Formula & Method & Density [g/cm^3] & Formation energy with respect to competing phases [meV atom⁻¹] & Cohesive energy E_c [eV atom⁻¹] \\
\hline
alpha-ZrNBr & r2SCAN+rVV10 & 4.77 & 43 & 5.99 \\